DFT results

- In<sub>4</sub>NAs<sub>2</sub>P [R3m]: HSE12s theoretical bandgap 0.00 eV